Task: estimate the LAK + Landauer transport result for Al at the Σ13 (510) symmetric tilt boundary with a [001] tilt axis in bcc molybdenum (substituting for Mo, 3.95 solute atoms per nm²) (remark: the same calculation in r2SCAN missed its lab check on pure metals' clean boundaries; the solute changed the boundary's structure; may not be converged).
Answer: ΔRA relative to the clean boundary 0.418 fΩ m², area-normalized resistance 1.04 fΩ m², mean probability of electron backscattering at the interface 55.5 % and Landauer G/A 0.5321 ×10¹⁵ S/m²

Task: estimate the LAK + Landauer transport result for silicon at the symmetric [1-10] tilt boundary Σ3 (112) of fcc copper (substituting for Cu, 1.6 solute atoms per nm²) (remark: the same calculation in r2SCAN missed its lab check on pure metals' clean boundaries; may not be converged).
Answer: ΔRA relative to the clean boundary 0.092 fΩ m², area-normalized resistance 0.201 fΩ m², mean probability of electron backscattering at the interface 18.4 % and Landauer G/A 0.9175 ×10¹⁵ S/m²